Computed values

With r²SCAN, we obtain for CrRh₂O₆ (chromium rhodium oxide) [P3̄1m] a field gradient Vzz (O) of -6.67 ×10²¹ V/m², a field gradient's asymmetry (O) of 0.33, a quadrupole coupling size (O) of 4.13 MHz and a highest NQR line (O) of 1.21 MHz.